{"compound": "monoclinic Cu1 O3 Ta1", "space_group": "C2/m, monoclinic", "system": "temperature: 300", "method": "Boltzmann equation in r2SCAN+U", "r2SCAN+U direction-averaged lattice thermal conductivity κL at room temperature [W/(m·K)]": 2.96, "lowest directional κL at room temperature (r2SCAN+U, phonon BTE) [W/(m·K)]": 1.82, "lattice thermal conductivity anisotropy κ_max/κ_min at room temperature (r2SCAN+U, BTE)": 2.55, "r2SCAN+U average phonon linewidth-to-frequency ratio at room temperature [%]": 3.1, "proportion of κ_lat due to intermode phonon tunnelling at room temperature (Boltzmann transport, r²SCAN+U) [%]": 10.79}
{"compound": "monoclinic Au1 Ge1 P3 Si1", "space_group": "Cc, monoclinic", "system": "(010) slab", "method": "r2SCAN+rVV10", "surface energy [J/m^2]": 0.74}
{"compound": "orthorhombic Bi1 Li1 O2", "space_group": "Pmn2_1, orthorhombic", "method": "HSEsol", "calculated band gap Eg [eV]": 2.08}
{"compound": "monoclinic Ge1 Nb2 O6", "space_group": "Cc, monoclinic", "method": "r2SCANh, of the electrons alone, at long wavelengths", "birefringence Δn": 0.169, "index of refraction (n)": 2.340}
{"compound": "orthorhombic Ca7 Ir1 Zn1 Zr1", "space_group": "Cmcm, orthorhombic", "method": "r²SCAN", "calculated density [g/cc]": 3.03, "energy relative to competing phases [meV atom⁻¹]": 14, "cohesion energy [eV/atom]": 3.12, "DOS(EF) [per eV per atom]": 0.96}
{"compound": "monoclinic Au1 Cu1 Dy2 Sr2 Te6", "space_group": "P2_1/m, monoclinic", "method": "r2SCAN+rVV10", "calculated density [g/cc]": 7.12, "energy relative to competing phases [meV atom⁻¹]": 4}
{"compound": "CuPt-ordered Ga2AsP", "space_group": "R3m, rhombohedral", "method": "r2SCAN's bands fitted to HSE06's (with spin-orbit coupling)", "SOC-included HSE06 gap of the input bands [eV]": 1.77}
{"compound": "rhombohedral Sb4 Se5 Te1", "space_group": "R3m, rhombohedral", "system": "(10-17) slab", "method": "r2SCAN+rVV10", "surface energy [J/m^2]": 0.38}
{"compound": "monoclinic Al2 Ba3 O8 Th1", "space_group": "P2_1/c, monoclinic", "method": "HSE", "calculated band gap Eg [eV]": 5.27}
{"compound": "hexagonal beryllium polonide", "space_group": "P6_3mc, hexagonal", "system": "(20-21) slab", "method": "r²SCAN", "remark": "may be polar", "surface energy [J/m^2]": 0.44}
{"compound": "CuAu-I ordered InGaAs2", "space_group": "P-4m2, tetragonal", "method": "r²SCAN", "bulk modulus K [GPa]": 64}
{"compound": "orthorhombic magnesium orthovanadate", "space_group": "Cmce, orthorhombic", "method": "Boltzmann equation in r2SCAN", "relative coherence contribution to the lattice thermal conductivity at room temperature (BTE, r2SCAN) [%]": 6.22, "highest-to-lowest directional ratio of lattice thermal conductivity κl at room temperature obtained by solving the BTE with r2SCAN force constants": 1.22, "r2SCAN BTE phonon thermal conductivity κph in the direction of poorest heat conduction at room temperature [W/(m·K)]": 8.65, "mean ratio of phonon line width to phonon frequency at room temperature (DFT-BTE, r2SCAN) [%]": 1.43, "average κL (r2SCAN, 300 K) [W/(m·K)]": 9.5}
{"compound": "orthorhombic Fe2 Mn1 O6 Ti1", "space_group": "Pna2_1, orthorhombic", "method": "r2SCAN+U with independent particles and r2SCAN+U's gap, at long wavelengths", "long-wavelength birefringence in the independent-particle approximation": 0.189, "n(0) (IPA)": 2.38}
{"compound": "rhombohedral B12 Ta3 W2", "space_group": "R-3m, rhombohedral", "method": "r²SCAN", "calculated density [g/cc]": 11.10, "energy relative to competing phases [meV atom⁻¹]": 44, "cohesion energy [eV/atom]": 7.23, "DOS(EF) [per eV per atom]": 0.22}
{"compound": "wurtzite-derived orthorhombic zinc tin nitride", "space_group": "Pna2_1, orthorhombic", "system": "(010) slab", "method": "r²SCAN", "surface energy [J/m^2]": 1.63}
{"compound": "tetragonal Cs1 Ga5 Sb6", "space_group": "P4_2/nnm, tetragonal", "method": "r2SCAN+rVV10", "magnetic moment [μ_B/atom]": 0.00}